Simulation summary

Task: estimate the r2SCAN meta-GGA result for the (101) surface of La2Ni2O5 (P42/m) (8.3 Å film) (remark: doubtful: the cell isn't fully relaxed).
Answer: surface energy 1.28 J/m²

Q: What does PET-OMat-S (machine-learned potential) give for orthorhombic Nb2Co3Ag(0 1 0) (Ama2) (8.3 Å thick layer)?
A: The surface energy is 1.88 J/m².

Q: What does WC give for the (100) surface of CaRu2As2 (I4/mmm) (6.2 Å film) (remark: doubtful: it includes the strain energy of another functional's geometry)?
A: The surface energy is 1.61 J/m².

Q: What does vdW-DF-cx give for monoclinic ordered LaP0.8Sb0.2(1 0 0) (C2/m) (6.2 Å thick layer) (remark: doubtful: it includes the strain energy of another functional's geometry)?
A: The surface energy is 1.65 J/m².

Q: What does DFT (PBEsol) give for hexagonal Ba2Mg6Sn3(10-10) (P-62m) (7.6 Å thick layer)?
A: The surface energy is 0.61 J/m².

Task: estimate the PET-OMat-S (machine-learned potential) result for the (0001) surface of Ta3Mo4 (R-3m) (6.5 Å film).
Answer: surface energy 3.20 J/m²

Task: estimate the r2SCAN meta-GGA result for orthorhombic CoCuInBi(0 1 0) (Pmc2_1) (5.5 Å thick layer) (remark: doubtful: it includes the strain energy of another functional's geometry).
Answer: surface energy 0.27 J/m²

Task: estimate the DFT (PBEsol) result for orthorhombic CaO2(0 1 0) (Pna2_1) (3.6 Å thick layer).
Answer: surface energy 0.95 J/m²

Task: estimate the r2SCAN meta-GGA result for the (100) surface of BeCN2 (I-4m2) (11.8 Å film).
Answer: surface energy 0.50 J/m²

Q: What does DFT-LDA give for α-CeC2(1 1 0) (15.7 Å thick layer) (remark: doubtful: it includes the strain energy of another functional's geometry)?
A: The surface energy is 0.96 J/m².

Task: estimate the PET-OMAD-S (machine-learned potential) result for hexagonal PdS(11-20) (P6_3/mmc) (9.0 Å thick layer).
Answer: surface energy 0.59 J/m²

Task: estimate the SevenNet-l3i5 (machine-learned potential) result for monoclinic NbW3Mo6(0 1 0) (P2_1/m) (6.7 Å thick layer).
Answer: surface energy 2.53 J/m²